Formula & Case & Theory & Remark & IR band intensity per simulation cell (electric field along the surface normal) [km/mol] \\
\hline
pristine Si(100) in the p(2×2) asymmetric-dimer structure & band of the Si-N stretch of N bonded to two C, Hf and Si (mixed with the skeletal bend at N bonded to two C, Hf and Si; one mode per cell) at the reacting site after the step Hf(NEtMe)4 → Hf(NEtMe)3* + NEtMe*, 1.2 nm² cell & rev-vdW-DF2 & not checked against measurements; the product may have lower forms & 4.8 \\
low-cristobalite SiO$_{2}$(101) (single-silanol coverage: 4.9 nm⁻²) & band of the rock of CH3 bonded to N (the 2nd highest in wavenumber of 3 such; 2 modes per cell) at the reacting site before the step O-Hf(C5H5)(NMe2)2* → O-HfH(C5H5)(NMe2)* + MeN=CH2 (earlier: HfCp(NMe2)3 binds at O-H and loses NMe2 as HNMe2), 1.6 nm² cell & DFT (PBEsol) & not checked against measurements & 82 \\